Within r2SCAN, monoclinic SrSe3 (Pc, #7) is found to have an average nearest-neighbor distance for selenium atoms of 2.380 Å.